| compound | space group | method | elastic modulus c<sub>11</sub> [GPa] | elastic modulus c<sub>12</sub> [GPa] | elastic modulus c<sub>44</sub> [GPa] |
|---|---|---|---|---|---|
| VIr<sub>7</sub> | Fm-3m, #225 | DFT (r2SCAN) | 599 | 235 | 286 |